First-principles data

a-InGaZnO4 (cooling rate 270 K/ps), hydroxyl's O at interstitial H (charge +1) by LAK ΔSCF on r2SCAN geometries (remark: a learned potential made the glass; some sites include a lasting rearrangement of the glass) => 1σ spread of the O 1s core-level binding-energy shift over 32 sites 0.49 eV
amorphous indium-zinc oxide (1:5 In:Zn), hydroxyl's O at interstitial H (charge -1; with two electrons trapped on metals) by r2SCAN ΔSCF (remark: a learned potential made the glass; most sites may ionize in a larger cell; some sites include a lasting rearrangement of the glass; most sites are probably less stable than at charge +1) => 1σ spread of the O 1s core-level binding-energy shift over 8 sites 0.45 eV
amorphous indium-gallium oxide (1:2 In:Ga), O atom (of those within 4 Å) whose 1s level changes most at an O vacancy holding one H (charge -1; with two electrons trapped on metals) by LAK ΔSCF on r2SCAN geometries (remark: not checked against measurements; a learned potential made the glass; some sites may ionize in a larger cell; most sites are probably less stable than at charge +1) => 1σ spread of the O 1s core-level binding-energy shift over 5 sites 0.44 eV
amorphous InGaZnO_x (In/Ga/Zn molar ratio 2/1/1), O atom (of those within 4 Å) whose 1s level changes most at interstitial H (charge -1) by HSE06 ΔSCF on r2SCAN geometries (remark: not checked against measurements; a learned potential made the glass; some sites include a lasting rearrangement of the glass; most sites probably have a lower form) => 1σ spread of the O 1s core-level binding-energy shift over 27 sites 0.41 eV